Y3GeN3O2 [Fmm2], -0.75% biaxial strain in the (001) plane
functional: CHGNet 0.3.0 (machine-learned potential)
energy relative to the unstrained cell: 0.909 meV/atom
mean in-plane stress, positive in tension: -1.501 GPa

Nb3Mo5N8 [Cm, No. 8], +1.6% uniaxial strain along [100]
functional: PET-MAD-S 1.6 (machine-learned potential)
energy relative to the unstrained cell: 2.717 meV/atom
uniaxial stress, positive in tension: 5.167 GPa

ordered PtGe0.5Si0.5 [Pmma, No. 51], +1% biaxial strain in the (001) plane
functional: PET-OMAD-S (machine-learned potential)
energy relative to the unstrained cell: 2.490 meV/atom
mean in-plane stress, positive in tension: 2.608 GPa

Zr2TiNiSi4 [Pm, No. 6], -1% uniaxial strain along [010]
functional: PET-OMat-S (machine-learned potential)
energy relative to the unstrained cell: 0.675 meV/atom
uniaxial stress, positive in tension: -1.448 GPa